Formula  Symmetry  Functional  Volume per atom [Å³/atom]
trigonal F18Hg3Rb4Sn3  P-3  r2SCAN+rVV10  17.4